MACE-MPA-0 (machine-learned potential) gives SiC (space group Cm) (+1.6% uniaxial strain parallel to [010]) an energy relative to the unstrained cell of 1.718 meV/atom and a uniaxial stress, positive in tension of 3.145 GPa.
PET-OMat-S (machine-learned potential) predicts that MoFeGa2Ge2 (space group P-4m2) (-0.8% uniaxial strain along [100]) has an energy relative to the unstrained cell of 0.079 meV/atom and a uniaxial stress, positive in tension of -0.273 GPa.